compound; case; method; remark; passivation reaction energy (negative if exothermic) exchanging atoms with orthorhombic S8 (Fermi level at mid-gap of Si) [eV]; H2S-based passivation reaction energy with H2 by-product (negative if exothermic), Fermi energy at mid-gap of silicon [eV]
V_O–S complex near the Si(001)/HfO2 interface; located 0.3 Å into the amorphous HfO2 film from interface 1, the upper (001) silicon surface; HISS; "one site in one model; the defect moves or rebonds away from this site; a nearby site is lower; includes a wider rearrangement of the stack; not checked against measurements"; -2.16; -1.66